Calculated properties

Formula & Symmetry & System & Functional & Remark & Result & lab value \\
\hline
beta-quartz SiO$_{2}$ & - & - & HSE06+BSE & - & binding energy of the lowest direct exciton 1.307 eV; refractive index at 589 nm with excitons 1.548 & refractive index = 1.535 (high-temperature quartz, at 589 nm, mean index); SiO2 (α-quartz, P3121): exciton binding energy = 0.6 eV (single crystal, approximate, absorption edge minus first exciton peak) \\
GaS2 & P-1 & sheet, 1 layer & HSE06+BSE & - & binding energy of the lowest direct exciton 1.175 eV & - \\
ZrMgO$_{3}$ & R3c, #161 & - & HSE06+BSE & - & binding energy of the lowest direct exciton 0.859 eV; energy of the lowest bright exciton 5.675 eV; onset of strong absorption (10 per μm) 5.613 eV; reflectance at 589 nm 12.64 %; refractive index at 589 nm 2.103 & - \\
NaLiTiTeO6 & R3 & - & HSE06+BSE & - & binding energy of the lowest direct exciton 1.112 eV; energy of the lowest bright exciton 3.681 eV; refractive index at 589 nm with excitons 2.040 & - \\
Tl$_{5}$ScS$_{4}$ & C2/m, #12 & 2D sheet, 1 layer & HSE06+BSE & - & binding energy of the lowest direct exciton 0.532 eV & - \\
ordered GaTe$_{0.5}$Se$_{0.5}$ & Pnma, #62 & 2D sheet, 1 layer & HSE06+BSE & - & binding energy of the lowest direct exciton 0.505 eV; energy of the lowest bright exciton 2.020 eV & - \\
ScPO$_{4}$ & Cmcm, #63 & - & HSE06+BSE & - & binding energy of the lowest direct exciton 0.975 eV; energy of the lowest bright exciton 4.793 eV; refractive index at 589 nm with excitons 1.876 & - \\
Y$_{2}$SrBaO$_{5}$ & Cm, #8 & - & HSE06+BSE & - & binding energy of the lowest direct exciton 0.512 eV; refractive index at 589 nm with excitons 2.065 & - \\
NbTaCdO$_{6}$ & Cm, #8 & - & HSE06+BSE & - & binding energy of the lowest direct exciton 0.640 eV; energy of the lowest bright exciton 4.578 eV; refractive index at 589 nm with excitons 2.202 & - \\
orthorhombic YLaO$_{3}$ & Pnma, #62 & - & HSE06+BSE & doubtful & binding energy of the lowest direct exciton 0.627 eV; energy of the lowest bright exciton 5.759 eV; refractive index at 589 nm with excitons 2.079 & - \\
SnMgGe$_{2}$O$_{6}$ & R3, #146 & 2D sheet, 1 layer & HSE06+BSE & - & binding energy of the lowest direct exciton 1.621 eV; energy of the lowest bright exciton 3.376 eV & - \\
LaH$_{2}$Cl & R-3m, #166 & 2D sheet, 1 layer & HSE06+BSE & doubtful & binding energy of the lowest direct exciton 0.838 eV; energy of the lowest bright exciton 2.993 eV & - \\
Pd$_{3}$K$_{2}$Te$_{4}$ & Fmmm, #69 & (001) surface plane, 6.7 Å film & G0W0+BSE & - & binding energy of the lowest direct exciton 0.756 eV & - \\
ordered NaTa$_{0.5}$Nb$_{0.5}$O$_{3}$ & R3, #146 & - & G0W0+BSE & - & binding energy of the lowest direct exciton 0.521 eV; refractive index at 589 nm with excitons 2.322 & - \\
MgPbAsO$_{4}$F & C2/c, #15 & - & HSE06+BSE & - & binding energy of the lowest direct exciton 0.732 eV; refractive index at 589 nm with excitons 2.068 & - \\
CsCN$_{5}$O$_{2}$ & Cc, #9 & - & HSE06+BSE & - & binding energy of the lowest direct exciton 3.867 eV; energy of the lowest bright exciton 3.036 eV & - \\